First-principles data

crystal  space group  case  functional  remark  result
Ga$_4$ScAlAs$_6$  Cm, No. 8  -  PET-OMAD-S+D3(BJ) (machine-learned potential)  -  volume 22.9 Å³ per atom
ordered HfS$_{0.75}$Te$_{0.75}$Se$_{0.5}$  -  freestanding sheet  LDA  doubtful  work function 5.24 eV
ordered Na$_{1.5}$Li$_{0.5}$S$_3$  Cm, No. 8  -  rSCAN  doubtful: it includes the strain energy of another functional's geometry  energy of mixing from Na2S3 and Li2S3 in the Cmc21 structure 11.76 meV/atom
indium(II) selenide (InSe)  R3m, No. 160  freestanding sheet, 1 layer  optB86b-vdW  doubtful: it includes the strain energy of another functional's geometry  formation energy -0.41 eV per atom